Calculated properties

bare Ir(111) slab, surface Ir atom (bonded to 9 Ir, and to Ti of the adsorbate; 0.1 Å above the adsorbate-free surface's top heavy atom) beside intact adsorbed TiCl4, adsorbate coverage of 0.98 per nm² by RPBE ΔSCF on r2SCAN+rVV10 geometries (remark: its lab check passed, but had no case like this) => BE(Ir 4f7/2) relative to the Fermi edge with single-line experimental calibration 60.47 eV, Ir 4f7/2 core-level shift with respect to the substrate line -0.34 eV